ZnInAsTe (R3m) (temperature: 600, carriers: holes, doping: 19) was studied in strained cells' stresses (r2SCAN+rVV10), where its longitudinal modulus, as AMSET was given it equals 90 GPa.

barium diuranate (I4₁/amd) was studied in strained cells' stresses (r2SCAN), where its longitudinal modulus, as AMSET was given it equals 135 GPa.